Computed values

Task: estimate the HSE06+SOC result for Sr<sub>5</sub>Mo<sub>2</sub>N<sub>7</sub> [P-1, #2].
Answer: undoped thermopower S at 900 K with relaxation time inversely proportional to the DOS -1110 μV K⁻¹

Q: What does r²SCAN give for MgVPt<sub>2</sub> [P4/mmm, #123]?
A: The Pt-site V<sub>zz</sub> is 11.8 ×10²¹ V/m² and the quadrupole asymmetry parameter for platinum is 0.38.